Q: What does r2SCAN+rVV10 give for the reaction Si3H8 → SiH(SiH3)2* + H* on bare Ge(100), with buckled dimers (p(2×2)) (1.28 nm² cell)?
A: The Si-Ge distance at the transition state (a bond that the reaction forms) is 2.79 Å, the H-Ge distance at the transition state (a bond that the reaction forms) is 1.70 Å, the Si-H distance at the transition state (a bond that the reaction breaks) is 1.73 Å, the lower bound on the transition state's imaginary frequency is 157 cm-1 and the zero-point correction to the transition-state energy (relative to the separated reactants) is -0.05 eV.